At the HSE06 level, Be_Hf in m-HfO2 (charge -2, Be relaxed off the site, like an interstitial beside a vacancy) shows a d(Be–O) for the nearest O atom among the neighbours of Be and of its original site of 1.52 Å, a longitudinal spring constant between beryllium and its nearest oxygen atom among the neighbors of its relaxed and initial positions of 12.8 eV/Å², a d(Be–O) for the 2nd closest O neighboring Be or its starting site of 1.54 Å, a Be–O bond-stretching force constant k (2nd closest O among the neighbours of Be and of its original site) of 10.7 eV/Å², a Be–O distance for the 3rd nearest O atom among the neighbors of Be and of its initial site of 1.58 Å and a longitudinal spring constant between beryllium and its 3rd nearest oxygen atom among the neighbors of its relaxed and initial positions of 8.5 eV/Å².